Simulation summary

Holes in CsK(ClO4)2 [R-3m] was studied in HSE06 + spin-orbit coupling (remark: The holes are so heavy that they may hop rather than move in bands, which the calculation assumes), where its Seebeck coefficient α for a doping density of 1e+18/cm³ at 600 K equals 894 uV/K, its Seebeck coefficient α for a doping density of 1e+19/cm³ at 600 K equals 696 uV/K, its Seebeck coefficient α for a doping density of 1e+20/cm³ at 600 K equals 497 uV/K and its Seebeck coefficient α for a doping density of 1e+21/cm³ at 600 K equals 299 uV/K. Mobile electrons in α-(UO2)2(C2O4)(OH)2·2H2O was studied in r²SCAN + spin-orbit coupling (remark: The electrons are so heavy that they may hop rather than move in bands, which the calculation assumes), where its Seebeck coefficient α for a doping density of 1e+18/cm³ at 600 K equals -853 uV/K, its Seebeck coefficient α for a doping density of 1e+19/cm³ at 600 K equals -654 uV/K, its Seebeck coefficient α for a doping density of 1e+20/cm³ at 600 K equals -456 uV/K and its Seebeck coefficient α for a doping density of 1e+21/cm³ at 600 K equals -254 uV/K. Holes in hexagonal GeSe was studied in HSE06 + spin-orbit coupling, where its Seebeck coefficient α for a doping density of 1e+18/cm³ at 600 K equals -96 uV/K, its Seebeck coefficient α for a doping density of 1e+19/cm³ at 600 K equals 51 uV/K and its Seebeck coefficient α for a doping density of 1e+20/cm³ at 600 K equals 129 uV/K. Holes in O4SrY2 [Cmcm, No. 63] was studied in r²SCAN + spin-orbit coupling, where its Seebeck coefficient α for a doping density of 1e+18/cm³ at 600 K equals 792 uV/K, its Seebeck coefficient α for a doping density of 1e+19/cm³ at 600 K equals 594 uV/K, its Seebeck coefficient α for a doping density of 1e+20/cm³ at 600 K equals 396 uV/K and its Seebeck coefficient α for a doping density of 1e+21/cm³ at 600 K equals 204 uV/K. Holes in B2O5Sr2 [P21/c, No. 14] was studied in HSE06 + spin-orbit coupling, where its Seebeck coefficient α for a doping density of 1e+18/cm³ at 600 K equals 752 uV/K, its Seebeck coefficient α for a doping density of 1e+19/cm³ at 600 K equals 554 uV/K, its Seebeck coefficient α for a doping density of 1e+20/cm³ at 600 K equals 355 uV/K and its Seebeck coefficient α for a doping density of 1e+21/cm³ at 600 K equals 151 uV/K. Within r²SCAN + spin-orbit coupling, holes in InMgY [P-62m, No. 189] (remark: The undoped crystal's own electrons and holes change the coefficient by 10 μV/K or more up to 10²⁰ per cm³ at 300 K, up to 10²¹ at 600 K and up to 10²¹ at 900 K, and the second set's often at heavier doping and lower temperature too. Those values, of which some even have their sign reversed, hang on the overlap, and on giving electrons and holes the same relaxation time. r2SCAN can close a real gap. HSE06 gives these bands no gap) is found to have a Seebeck coefficient α for a doping density of 1e+18/cm³ at 600 K of -24 uV/K, a Seebeck coefficient α for a doping density of 1e+19/cm³ at 600 K of -24 uV/K, a Seebeck coefficient α for a doping density of 1e+20/cm³ at 600 K of -22 uV/K and a Seebeck coefficient α for a doping density of 1e+21/cm³ at 600 K of 40 uV/K. Within r²SCAN + spin-orbit coupling, mobile electrons in InPd2SbZr2 [I-42d, No. 122] (remark: The undoped crystal's own electrons and holes change the coefficient by 10 μV/K or more up to 10¹⁸ per cm³ at 600 K and up to 10¹⁹ at 900 K, and the second set's often at heavier doping and lower temperature too. Those values hang on the gap, and on giving electrons and holes the same relaxation time. HSE06 gives these bands a gap of 0.63 eV) is found to have a Seebeck coefficient α for a doping density of 1e+18/cm³ at 600 K of -360 uV/K, a Seebeck coefficient α for a doping density of 1e+19/cm³ at 600 K of -439 uV/K, a Seebeck coefficient α for a doping density of 1e+20/cm³ at 600 K of -254 uV/K and a Seebeck coefficient α for a doping density of 1e+21/cm³ at 600 K of -88 uV/K. Within HSE06 + spin-orbit coupling, holes in Ba3CaO6Sn2 [P-3m1, No. 164] is found to have a Seebeck coefficient α for a doping density of 1e+18/cm³ at 600 K of 557 uV/K, a Seebeck coefficient α for a doping density of 1e+19/cm³ at 600 K of 360 uV/K, a Seebeck coefficient α for a doping density of 1e+20/cm³ at 600 K of 177 uV/K and a Seebeck coefficient α for a doping density of 1e+21/cm³ at 600 K of 54 uV/K. Mobile electrons in CaO5Ti2 [Pmmn, No. 59] was studied in r²SCAN + spin-orbit coupling, where its Seebeck coefficient α for a doping density of 1e+18/cm³ at 600 K equals -673 uV/K, its Seebeck coefficient α for a doping density of 1e+19/cm³ at 600 K equals -474 uV/K, its Seebeck coefficient α for a doping density of 1e+20/cm³ at 600 K equals -278 uV/K and its Seebeck coefficient α for a doping density of 1e+21/cm³ at 600 K equals -94 uV/K. Mobile electrons in CdCu2GeSeTe3 [Cm, No. 8] was studied in HSE06 + spin-orbit coupling, where its Seebeck coefficient α for a doping density of 1e+18/cm³ at 600 K equals -418 uV/K, its Seebeck coefficient α for a doping density of 1e+19/cm³ at 600 K equals -237 uV/K and its Seebeck coefficient α for a doping density of 1e+20/cm³ at 600 K equals -100 uV/K. Holes in Ga2SSi [I-42d, No. 122] was studied in HSE06 + spin-orbit coupling, where its Seebeck coefficient α for a doping density of 1e+18/cm³ at 600 K equals 729 uV/K, its Seebeck coefficient α for a doping density of 1e+19/cm³ at 600 K equals 531 uV/K, its Seebeck coefficient α for a doping density of 1e+20/cm³ at 600 K equals 333 uV/K and its Seebeck coefficient α for a doping density of 1e+21/cm³ at 600 K equals 145 uV/K. Within HSE06 + spin-orbit coupling, mobile electrons in AuITe [P21/c, No. 14] is found to have a Seebeck coefficient α for a doping density of 1e+18/cm³ at 600 K of -700 uV/K, a Seebeck coefficient α for a doping density of 1e+19/cm³ at 600 K of -502 uV/K, a Seebeck coefficient α for a doping density of 1e+20/cm³ at 600 K of -306 uV/K and a Seebeck coefficient α for a doping density of 1e+21/cm³ at 600 K of -116 uV/K. Holes in O12S3TiZn [R3c, No. 161] was studied in HSE06 + spin-orbit coupling (remark: The holes are so heavy that they may hop rather than move in bands, which the calculation assumes), where its Seebeck coefficient α for a doping density of 1e+18/cm³ at 600 K equals 858 uV/K, its Seebeck coefficient α for a doping density of 1e+19/cm³ at 600 K equals 659 uV/K, its Seebeck coefficient α for a doping density of 1e+20/cm³ at 600 K equals 461 uV/K and its Seebeck coefficient α for a doping density of 1e+21/cm³ at 600 K equals 262 uV/K. Within r²SCAN + spin-orbit coupling, holes in AgAs2 [P21/c] (remark: The undoped crystal's own electrons and holes change the coefficient by 10 μV/K or more up to 10¹⁸ per cm³ at 600 K and up to 10¹⁹ at 900 K, and the second set's often at heavier doping and lower temperature too. Those values, of which some even have their sign reversed, hang on the gap, and on giving electrons and holes the same relaxation time. r2SCAN usually makes a gap too narrow. HSE06 gives these bands a gap of 0.95 eV) is found to have a Seebeck coefficient α for a doping density of 1e+18/cm³ at 600 K of 498 uV/K, a Seebeck coefficient α for a doping density of 1e+19/cm³ at 600 K of 409 uV/K, a Seebeck coefficient α for a doping density of 1e+20/cm³ at 600 K of 240 uV/K and a Seebeck coefficient α for a doping density of 1e+21/cm³ at 600 K of 99 uV/K. Within r²SCAN + spin-orbit coupling, holes in Sn5O6 [P21/c] is found to have a Seebeck coefficient α for a doping density of 1e+18/cm³ at 600 K of 674 uV/K, a Seebeck coefficient α for a doping density of 1e+19/cm³ at 600 K of 476 uV/K, a Seebeck coefficient α for a doping density of 1e+20/cm³ at 600 K of 281 uV/K and a Seebeck coefficient α for a doping density of 1e+21/cm³ at 600 K of 99 uV/K. Within r²SCAN + spin-orbit coupling, electrons in Na2BaMg(PO4)2 [P-3] is found to have a Seebeck coefficient α for a doping density of 1e+18/cm³ at 600 K of -486 uV/K, a Seebeck coefficient α for a doping density of 1e+19/cm³ at 600 K of -290 uV/K and a Seebeck coefficient α for a doping density of 1e+20/cm³ at 600 K of -118 uV/K. Within r²SCAN + spin-orbit coupling, mobile electrons in Cd7Te8Zn [F-43m, No. 216] is found to have a Seebeck coefficient α for a doping density of 1e+18/cm³ at 600 K of -288 uV/K and a Seebeck coefficient α for a doping density of 1e+19/cm³ at 600 K of -122 uV/K. Mobile electrons in Cu2HfS3 [P21/m, No. 11] was studied in HSE06 + spin-orbit coupling, where its Seebeck coefficient α for a doping density of 1e+18/cm³ at 600 K equals -668 uV/K, its Seebeck coefficient α for a doping density of 1e+19/cm³ at 600 K equals -470 uV/K, its Seebeck coefficient α for a doping density of 1e+20/cm³ at 600 K equals -271 uV/K and its Seebeck coefficient α for a doping density of 1e+21/cm³ at 600 K equals -68 uV/K. Within HSE06 + spin-orbit coupling, electrons in NaAuF4 [I4/mcm] is found to have a Seebeck coefficient α for a doping density of 1e+18/cm³ at 600 K of -808 uV/K, a Seebeck coefficient α for a doping density of 1e+19/cm³ at 600 K of -610 uV/K, a Seebeck coefficient α for a doping density of 1e+20/cm³ at 600 K of -412 uV/K and a Seebeck coefficient α for a doping density of 1e+21/cm³ at 600 K of -214 uV/K. Within r²SCAN + spin-orbit coupling, holes in CH3NH3AsO2·H2O [P21] is found to have a Seebeck coefficient α for a doping density of 1e+18/cm³ at 600 K of 650 uV/K, a Seebeck coefficient α for a doping density of 1e+19/cm³ at 600 K of 452 uV/K, a Seebeck coefficient α for a doping density of 1e+20/cm³ at 600 K of 254 uV/K and a Seebeck coefficient α for a doping density of 1e+21/cm³ at 600 K of 68 uV/K. Mobile electrons in AgGaSTe [Cc, No. 9] was studied in HSE06 + spin-orbit coupling, where its Seebeck coefficient α for a doping density of 1e+18/cm³ at 600 K equals -342 uV/K, its Seebeck coefficient α for a doping density of 1e+19/cm³ at 600 K equals -160 uV/K and its Seebeck coefficient α for a doping density of 1e+20/cm³ at 600 K equals -50 uV/K. Holes in BCl2O3RbZn2 [R32, No. 155] was studied in r²SCAN + spin-orbit coupling, where its Seebeck coefficient α for a doping density of 1e+18/cm³ at 600 K equals 732 uV/K, its Seebeck coefficient α for a doping density of 1e+19/cm³ at 600 K equals 534 uV/K, its Seebeck coefficient α for a doping density of 1e+20/cm³ at 600 K equals 336 uV/K and its Seebeck coefficient α for a doping density of 1e+21/cm³ at 600 K equals 139 uV/K. Holes in Cl6Cs2KSm [Fm-3m, No. 225] was studied in HSE06, where its Seebeck coefficient α for a doping density of 1e+18/cm³ at 600 K equals 801 uV/K, its Seebeck coefficient α for a doping density of 1e+19/cm³ at 600 K equals 602 uV/K, its Seebeck coefficient α for a doping density of 1e+20/cm³ at 600 K equals 404 uV/K and its Seebeck coefficient α for a doping density of 1e+21/cm³ at 600 K equals 204 uV/K. Holes in AgSiY [P-62m, No. 189] was studied in HSE06 + spin-orbit coupling, where its Seebeck coefficient α for a doping density of 1e+18/cm³ at 600 K equals -21 uV/K, its Seebeck coefficient α for a doping density of 1e+19/cm³ at 600 K equals -20 uV/K, its Seebeck coefficient α for a doping density of 1e+20/cm³ at 600 K equals -11 uV/K and its Seebeck coefficient α for a doping density of 1e+21/cm³ at 600 K equals 53 uV/K.